{"compound": "Rb2HgZn2GeTe6", "space_group": "No. 4", "method": "Boltzmann equation in r2SCAN+rVV10", "proportion of κ_lat due to interband phonon tunnelling at 300 K (r2SCAN with vdW interactions) [%]": 46, "max/min LTC anisotropy at 300 K (DFT-r2SCAN + BTE)": 1.37, "lowest directional κ_L at 300 K (r2SCAN, phonon BTE) [W/m-K]": 0.26, "mean fractional phonon linewidth ⟨Γ/ω⟩ at T = 300 K from vdW-corrected r²SCAN [%]": 6.2, "average lattice thermal conductivity at 300 K from the Boltzmann transport equation with r2SCAN [W/m-K]": 0.30}
{"compound": "CsDySb2Te5", "space_group": "No. 62", "method": "Boltzmann equation in r2SCAN+rVV10", "proportion of κ_lat due to interband phonon tunnelling at 300 K (r2SCAN with vdW interactions) [%]": 26, "max/min LTC anisotropy at 300 K (DFT-r2SCAN + BTE)": 3.19, "lowest directional κ_L at 300 K (r2SCAN, phonon BTE) [W/m-K]": 0.33, "mean fractional phonon linewidth ⟨Γ/ω⟩ at T = 300 K from vdW-corrected r²SCAN [%]": 3.7, "average lattice thermal conductivity at 300 K from the Boltzmann transport equation with r2SCAN [W/m-K]": 0.64}
{"compound": "RbTlCdSe3", "space_group": "No. 5", "method": "Boltzmann equation in r2SCAN+rVV10", "proportion of κ_lat due to interband phonon tunnelling at 300 K (r2SCAN with vdW interactions) [%]": 51, "max/min LTC anisotropy at 300 K (DFT-r2SCAN + BTE)": 1.70, "lowest directional κ_L at 300 K (r2SCAN, phonon BTE) [W/m-K]": 0.24, "mean fractional phonon linewidth ⟨Γ/ω⟩ at T = 300 K from vdW-corrected r²SCAN [%]": 4.8, "average lattice thermal conductivity at 300 K from the Boltzmann transport equation with r2SCAN [W/m-K]": 0.35}
{"compound": "Rb3Ag2GaS4", "space_group": "No. 33", "method": "Boltzmann equation in r2SCAN+rVV10", "proportion of κ_lat due to interband phonon tunnelling at 300 K (r2SCAN with vdW interactions) [%]": 40, "max/min LTC anisotropy at 300 K (DFT-r2SCAN + BTE)": 1.26, "lowest directional κ_L at 300 K (r2SCAN, phonon BTE) [W/m-K]": 0.40, "mean fractional phonon linewidth ⟨Γ/ω⟩ at T = 300 K from vdW-corrected r²SCAN [%]": 4.9, "average lattice thermal conductivity at 300 K from the Boltzmann transport equation with r2SCAN [W/m-K]": 0.43}
{"compound": "Ba11InSb2As7", "space_group": "No. 45", "method": "Boltzmann equation in r2SCAN+rVV10", "proportion of κ_lat due to interband phonon tunnelling at 300 K (r2SCAN with vdW interactions) [%]": 42, "mean fractional phonon linewidth ⟨Γ/ω⟩ at T = 300 K from vdW-corrected r²SCAN [%]": 3.4}
{"compound": "TlHg3Cd3SnAs3Se12", "space_group": "No. 1", "method": "Boltzmann equation in r2SCAN+rVV10", "proportion of κ_lat due to interband phonon tunnelling at 300 K (r2SCAN with vdW interactions) [%]": 54, "max/min LTC anisotropy at 300 K (DFT-r2SCAN + BTE)": 1.20, "lowest directional κ_L at 300 K (r2SCAN, phonon BTE) [W/m-K]": 0.23, "mean fractional phonon linewidth ⟨Γ/ω⟩ at T = 300 K from vdW-corrected r²SCAN [%]": 5.2, "average lattice thermal conductivity at 300 K from the Boltzmann transport equation with r2SCAN [W/m-K]": 0.25}
{"compound": "SnGe3Te4", "space_group": "R3m", "method": "Boltzmann equation in r2SCAN+rVV10", "proportion of κ_lat due to interband phonon tunnelling at 300 K (r2SCAN with vdW interactions) [%]": 8.00, "max/min LTC anisotropy at 300 K (DFT-r2SCAN + BTE)": 1.23, "lowest directional κ_L at 300 K (r2SCAN, phonon BTE) [W/m-K]": 2.03, "mean fractional phonon linewidth ⟨Γ/ω⟩ at T = 300 K from vdW-corrected r²SCAN [%]": 2.1, "average lattice thermal conductivity at 300 K from the Boltzmann transport equation with r2SCAN [W/m-K]": 2.35}
{"compound": "Cs2InGaTe4", "space_group": "No. 121", "method": "Boltzmann equation in r2SCAN+rVV10", "proportion of κ_lat due to interband phonon tunnelling at 300 K (r2SCAN with vdW interactions) [%]": 6.00, "max/min LTC anisotropy at 300 K (DFT-r2SCAN + BTE)": 2.60, "lowest directional κ_L at 300 K (r2SCAN, phonon BTE) [W/m-K]": 0.80, "mean fractional phonon linewidth ⟨Γ/ω⟩ at T = 300 K from vdW-corrected r²SCAN [%]": 2.1, "average lattice thermal conductivity at 300 K from the Boltzmann transport equation with r2SCAN [W/m-K]": 1.22}
{"compound": "BaSr3Zn4Sn19", "space_group": "No. 160", "method": "Boltzmann equation in r2SCAN+rVV10", "proportion of κ_lat due to interband phonon tunnelling at 300 K (r2SCAN with vdW interactions) [%]": 53, "max/min LTC anisotropy at 300 K (DFT-r2SCAN + BTE)": 1.04, "lowest directional κ_L at 300 K (r2SCAN, phonon BTE) [W/m-K]": 0.30, "mean fractional phonon linewidth ⟨Γ/ω⟩ at T = 300 K from vdW-corrected r²SCAN [%]": 5.4, "average lattice thermal conductivity at 300 K from the Boltzmann transport equation with r2SCAN [W/m-K]": 0.30}
{"compound": "ZnSnSbP", "space_group": "No. 9", "method": "Boltzmann equation in r2SCAN+rVV10", "proportion of κ_lat due to interband phonon tunnelling at 300 K (r2SCAN with vdW interactions) [%]": 0.00, "max/min LTC anisotropy at 300 K (DFT-r2SCAN + BTE)": 1.04, "lowest directional κ_L at 300 K (r2SCAN, phonon BTE) [W/m-K]": 13.20, "mean fractional phonon linewidth ⟨Γ/ω⟩ at T = 300 K from vdW-corrected r²SCAN [%]": 0.5, "average lattice thermal conductivity at 300 K from the Boltzmann transport equation with r2SCAN [W/m-K]": 13.42}